Computed values

Formula	Space group	Case	Method	Remark	Result
baddeleyite-type HfO2	-	defect pair of the Li interstitial and substitutional La on the Hf site (Li_i–La_Hf), charge +2, spin 1, about C1 symmetry, nucleus: O with 2 Hf at 2.05 to 2.10 Å, 1 O at 2.10 Å and 1 La at 2.35 Å, 3.31 Å from the atom with the most spin	hybrid DFT (HSE06)	-	a_iso(¹⁷O) -28.6 MHz; A_dip(¹⁷O) (A∥ = A_iso + 2A_dip) -39.7 MHz; ¹⁷O quadrupole coupling constant -7.93 MHz; EFG asymmetry parameter η 0.32; integrated spin magnetization in the atom's Voronoi volume 0.475 electrons; Ns↑ − Ns↓ in the atom's PAW sphere 0.010 electrons
α-Al2O3	-	Pt interstitial (Pt_i), charge -1, spin 1/2, about C1 symmetry, nucleus: O with 3 Al at 1.81 to 1.99 Å and 1 Pt at 2.15 Å, 2.15 Å from the atom with the most spin	PBEsol on HSE06 geometries	this charge is never the stable one	a_iso(¹⁷O) -101 MHz; A_dip(¹⁷O) (A∥ = A_iso + 2A_dip) -23.7 MHz; ¹⁷O quadrupole coupling constant 2.69 MHz; integrated spin magnetization in the atom's Voronoi volume 0.142 electrons
HfZrO4	Pc, #7	substitutional Y on the Hf site (YHf), polar orthorhombic phase, Hf and Zr in alternate (001) planes, charge +1, spin 1, about C1 symmetry, nucleus: O with 2 Zr at 2.06 to 2.36 Å, 1 Hf at 2.17 Å and 1 O at 2.29 Å, 2.8 Å from the atom with the most spin	DD-PBE0 on HSE06 geometries	a lower, rearranged state exists; the defect's images may have set the spin's place	a_iso(¹⁷O) -22.1 MHz; A_dip(¹⁷O) (A∥ = A_iso + 2A_dip) -32.6 MHz; ¹⁷O quadrupole coupling constant -6.83 MHz; integrated spin magnetization in the atom's Voronoi volume 0.406 electrons
monoclinic ZrO2	P21/c, #14	substitutional Rh on the Zr site (RhZr), charge +1, spin 1, about C1 symmetry, nucleus: O with 4 Zr at 2.14 to 2.29 Å, 3.71 Å from the atom with the most spin	PBEsol on HSE06 geometries	-	a_iso(¹⁷O) -2.12 MHz; A_dip(¹⁷O) (A∥ = A_iso + 2A_dip) -1.40 MHz; ¹⁷O quadrupole coupling constant -0.86 MHz; integrated spin magnetization in the atom's Voronoi volume 0.019 electrons